Computed values

the reaction CH3N(C)CH2* → CH3N(C)CH* + H* on Ru(0001); rev-vdW-DF2 (remark: this method missed its lab check); ETS − EIS, with the adsorbed reactant as initial state: 0.63 eV
amorphous InGaZnO4 quenched at 270 K/ps, In atom (with a share of the trapped electrons; neighbours O at 2.07, 2.17 and 2.43 Å; nearest metal Zn at 2.87 Å; 2.94 Å from the defect) at an O vacancy holding one H (charge -1; as H on metal; the missing O was bonded to 1 In, 1 Ga and 2 Zn; nearest metals Ga at 1.9 Å, Zn at 2.4 Å, Zn at 2.5 Å, In at 2.9 Å and Ga at 3.4 Å); r2SCAN (remark: not checked against measurements; a learned potential made the glass; it may ionize in a larger cell; metals trap two of the electrons, and in HSE06 such forms are almost never as stable as charge +1; without the cell's charged background, about 0.2 eV higher per unit of positive charge; with the core hole its sign may differ); In 1s binding energy shift in the initial-state approximation, relative to the In mean in the pristine film: 0.01 eV; change in the atom's initial-state In 1s binding energy on introducing the defect: 0.00 eV
surface reaction CH2NH2_ads → CH2_ads + NH2_ads at the Ni/Si-terminated (111) surface of NiSi; harmonic transition-state theory on rev-vdW-DF2 (remark: this method missed its lab check on barriers); log₁₀ of the forward rate constant kf (s⁻¹) at 200 °C: 2.5; log₁₀ of the forward rate constant kf (s⁻¹) at 300 °C: 4.5; log₁₀ of the forward rate constant kf (s⁻¹) at 400 °C: 5.9; log10 of the reverse rate constant in s⁻¹ at 300 °C, per site at unit coverages: -3.6
monoclinic HfO2 (P21/c), B on Hf's site, in its lowest form at each charge; DD-r2SCAN (remark: the supercell may bias an open shell's anisotropy; not checked against measurements); lowest eigenvalue of the elastic dipole tensor in charge state 0 (positive for lattice expansion): -1.8 eV; middle principal value of the elastic dipole tensor Pij at q = 0 (positive = expands the crystal): 2.9 eV; P1 in the 0 charge state (elastic dipole principal values ordered P1 ≥ P2 ≥ P3, positive for dilatation of the crystal): 4.5 eV
reaction C6H6* → CHCHCHCHCHCH* on Al-terminated γ-TiAl(110); optB88-vdW//rev-vdW-DF2 (remark: not checked against measurements); ΔE of reaction with adsorbates at infinite separation: 0.57 eV
monoclinic ZrO2 (P21/c), Sr on Zr's site, charge -2, atom: Zr with 7 O at 1.95 to 2.29 Å, 4.0 Å from the defect; HSE06 ΔSCF on r2SCAN geometries (remark: such values missed their lab check, which had only other elements); Zr 3d BE shift vs. pristine crystal: -0.56 eV
4H-CSi (#186), native Si interstitial, 4H polytype, charge +3, spin 1/2, about C3v symmetry, nucleus: C with 4 Si at 1.89 to 1.91 Å, 2.68 Å from the atom with the most spin, mean of 3 alike; HSE06 (remark: this charge is never the stable one); ¹³C hyperfine tensor eigenvalue with the smallest absolute value: 16.3 MHz; intermediate-magnitude principal value of the ¹³C hyperfine tensor: 16.8 MHz; largest-magnitude principal value of the ¹³C hyperfine tensor: 28.5 MHz; core-polarization contribution to the ¹³C isotropic hyperfine coupling constant: -3.25 MHz
(001)-oriented monoclinic HfO2 between (001)-oriented Ti3AlC electrodes, O atom (bonded to 3 Hf at 2.04 to 2.21 Å; 3.1 Å from the defect's centre; 4.3 Å into the monoclinic HfO2(001) from the electrode's outer plane) at Al on Hf's site (2.8 Å into the monoclinic HfO2(001) from the electrode's outer plane) in a stack; r2SCAN (remark: one small model of the interface; the stack's own moments are left out); O Bader charge (ground state): -1.34 e; electron gain Δn at the core-hole site (bands within ~1 eV of EF): 0.00
interstitial Re in amorphous WN, relaxed from the largest voids, mean over sites; r2SCAN (remark: not checked against measurements; a learned potential made the glass; the glass settled further at some sites); dissolution energy relative to bulk Re: 0.94 eV
a Si vacancy near the interface of HfO2 on Si(001), 3.1 Å into the Si from interface 1, the upper (001) face of Si against HfO2, at a site bonded to 4 Si; HSE06 (remark: one site in one model); total spin moment in charge state -2: 0.00 μB; minimum Si–Si distance across the vacancy (q = -2): 2.65 Å
diamond cubic Si (Fd-3m), interstitial B, net spin 0 μB at charge +1 and 1 μB at charge 0; HSE06 (remark: one charge is never the lowest (negative U)); mass-weighted displacement ΔQ between charge states +1 and 0: 4.78 amu^½ Å; max. atomic displacement, +1/0: 0.57 Å
ligand-exchange pathway from Ni(CH2CHCH2)2 + Zn(C2H5)2 to Ni(CH2CHCH2)(C2H5) + Zn(CH2CHCH2)(C2H5) in the gas phase; transition-state theory with Eckart tunneling on ωB97M-V//ωB97X-D3(BJ) (remark: not checked against measurements); log₁₀ of the rate coefficient in cm³ molecule⁻¹ s⁻¹ at 100 °C in the high-pressure limit: -21.0; log₁₀ of the rate coefficient in cm³ molecule⁻¹ s⁻¹ at 200 °C in the high-pressure limit: -18.4; log₁₀ of the rate coefficient in cm³ molecule⁻¹ s⁻¹ at 300 °C in the high-pressure limit: -17.4; log₁₀ of the rate coefficient in cm³ molecule⁻¹ s⁻¹ at 400 °C in the high-pressure limit: -17.1
C (Fd-3m), B on C's site at the Frank partial of interstitial type, Burgers vector 1/3⟨111⟩, line along ⟨110⟩, fault plane (111), core structure: 5/7 ring, with every atom fourfold, one defect per 10.1 Å of line; HSE06 on r2SCAN geometries (remark: not checked against measurements); most stable charge state at the dislocation core with the Fermi level at mid-gap: -1 e; thermodynamically stable defect charge state in bulk, midgap Fermi level: -1 e; ε(+1/0) − E_VBM,bulk at the core: 0.61 eV; ε(0/-1) − E_VBM,bulk at the core: 0.66 eV
adsorbed H2S on bare Au(111), coverage 0.86 per nm², intact; rev-vdW-DF2 (remark: the same calculation in r2SCAN+rVV10 missed its lab check; the real surface's reconstruction is left out); adsorption energy, negative when adsorption is favourable: -0.45 eV
(0001)-oriented wurtzite Al0.75Y0.25N between short-circuited silicon-terminated CoSi2(111) electrodes, 8 cation planes thick, ordered alloy with zigzag chains of the rarer cation, fluorite-type CoSi2 strained to fit the film, abrupt single-domain model; r2SCAN+rVV10 (remark: not checked against measurements); avg. out-of-plane polar cation–anion offset (bulk): 0.57 Å
complexation equilibrium [Ga(HO2)(H2O)5]²⁺ + HO2⁻ ⇌ [Ga(HO2)2(H2O)4]⁺ + H2O in water, ligand, in any protonation state: peroxide; r2SCAN-D4/SMD//B3LYP-D4 with no outer waters (remark: the same calculation in ωB97M-V/SMD missed its lab check; the method's mean absolute error on like measurements is 8.8 log units); decadic logarithm of the complexation constant at 25 °C: 18.0